We ran r2SCAN+U on BaV(PO4)2 (C2/m) and found that its average self-force constant of Ba is 81 N/m, its average self-force constant of V is 427 N/m, its average self-force constant of P is 970 N/m and its average self-force constant of O is 340 N/m.

When monoclinic TiPb3O5 (P21) is calculated with r2SCAN, the Fröhlich α (electrons) is 2.63, the stabilisation energy of the electron polaron is 119 meV, the m*_pol (electron) is 1.6 m_e, the valence-band Fröhlich constant is 3.33, the hole-polaron binding energy Eb is 153 meV and the hole effective mass including the polaron correction is 3.2 m_e.

When electron transport in orthorhombic InI (indium(I) iodide) (Cmcm) is calculated with r2SCAN + spin-orbit coupling, the peak relaxation-time-normalized power factor at 300 K is 12 ×10¹⁰ W/(m K² s), the peak relaxation-time-normalized power factor at 600 K is 41 ×10¹⁰ W/(m K² s) and the peak relaxation-time-normalized power factor at 900 K is 75 ×10¹⁰ W/(m K² s).

We ran r2SCAN on trigonal IrInBiO6 (P-31c) (at 300 kelvin) and found that its lattice thermal conductivity κL is 1.8 W/(m·K), its isotopically pure lattice thermal conductivity is 1.8 W/(m·K), its lattice thermal conductivity κL for 100 nm grains is 1.6 W/(m·K), its lattice thermal diffusivity is 0.72 mm²/s, its isochoric volumetric heat capacity is 2.47 MJ/(m³ K) and its heat-capacity-weighted mean anharmonic linewidth relative to frequency (%) is 3.3.